DFT results

According to r2SCAN+rVV10 with HSE06 band edges, a PdHg(110) [P4/mmm]/barium hexafluorostannate (11-20) [R-3] stack (remark: this method failed a lab check: a barrier's change between two metals on one substrate) has an electron barrier of 0.932 eV and a hole barrier of 6.82 eV.
According to r2SCAN+rVV10 with HSE06 band edges, an yttrium monosilicide (001) [Cmcm]/strontium oxide (100) [Fm-3m] stack (remark: this method failed a lab check: a barrier's change between two metals on one substrate) has an electron barrier of 1.06 eV and a hole barrier of 3.72 eV.
According to r2SCAN+rVV10 with HSE06 band edges, the tungsten diselenide monolayer/HfSiS interface (remark: this method failed a lab check: a barrier's change between two contacts, against spectra) has an electron barrier of 1.24 eV and a hole barrier of 0.509 eV.
At the r2SCAN+rVV10 with HSE06 band edges level, Fm-3m Cu(100) on P213 ZrOS(100) (remark: this method failed a lab check: a barrier's change between two metals on one substrate) shows an electron barrier of 0.996 eV and a hole barrier of 2.49 eV.
According to r2SCAN+rVV10 with HSE06 band edges, an indium(001) [I4/mmm]/palladium(II) selenide (100) [P42/mbc] stack (remark: this method failed a lab check: a barrier's change between two metals on one substrate) has an electron barrier of 0.174 eV and a hole barrier of 0.734 eV.
According to r2SCAN+rVV10 with HSE06 band edges, a nickel diantimonide (110) [Pnnm]/copper aluminum ditelluride (110) [I-42d] stack (remark: this method failed a lab check: a barrier's change between two metals on one substrate) has an electron barrier of 1.38 eV and a hole barrier of 0.734 eV.
According to r2SCAN+rVV10 with HSE06 band edges, a lithium(110) [Im-3m]/PbTi3O7(001) [P21/m] stack (remark: this method failed a lab check: a barrier's change between two metals on one substrate) has an electron barrier of 0.837 eV and a hole barrier of 2.45 eV.
According to r2SCAN+rVV10 with HSE06 band edges, a ZrRh3(110) [Pm-3m]/ScAl3N4(010) [Cm] [wurtzite (11-20)] stack (remark: this method failed a lab check: a barrier's change between two metals on one substrate) has an electron barrier of 2.57 eV and a hole barrier of 2.47 eV.
At the r2SCAN+rVV10 with HSE06 band edges level, an AuSn4(001) [Ccce]/boron nitride (0001) [P63/mmc] stack (remark: this method failed a lab check: a barrier's change between two metals on one substrate) shows an electron barrier of 2.97 eV and a hole barrier of 2.55 eV.
According to r2SCAN+rVV10 with HSE06 band edges, a tantalum nitride (100) [Fm-3m]/RbDyS2(10-14) [R-3m] stack (remark: this method failed a lab check: a barrier's change between two metals on one substrate; 4f levels left out) has an electron barrier of 0.645 eV and a hole barrier of 2.50 eV.
According to r2SCAN+rVV10 with HSE06 band edges, a hafnium monosilicide (210) [Pnma]/boron nitride (100) [F-43m] stack (remark: this method failed a lab check: a barrier's change between two metals on one substrate) has an electron barrier of 4.03 eV and a hole barrier of 1.77 eV.
According to r2SCAN+rVV10 with HSE06 band edges, an YZn(100) [Pm-3m]/barium sulfide (100) [Fm-3m] stack (remark: this method failed a lab check: a barrier's change between two metals on one substrate) has an electron barrier of 0.501 eV and a hole barrier of 2.56 eV.
According to r2SCAN+rVV10 with HSE06 band edges, a hafnium disilicide (010) [Cmcm]/magnesium oxide (100) [Fm-3m] stack, coincidence cell 2 (remark: this method failed a lab check: a barrier's change between two metals on one substrate) has an electron barrier of 2.25 eV and a hole barrier of 4.44 eV.
At the r2SCAN+rVV10 with HSE06 band edges level, platinum(001) bonded to tellurium dioxide (101) (paratellurite structure) shows an electron barrier of 2.12 eV.
According to r2SCAN+rVV10 with HSE06 band edges, a PdCoO2(0001) [R-3m]/tellurium trioxide (0001) [R-3c] stack (remark: this method failed a lab check: a barrier's change between two metals on one substrate) has an electron barrier of -0.0959 eV and a hole barrier of 3.24 eV.
At the r2SCAN+rVV10 with HSE06 band edges level, iridium(001) bonded to yttrium fluoride (010) (β-YF3 structure) shows an electron barrier of 4.38 eV.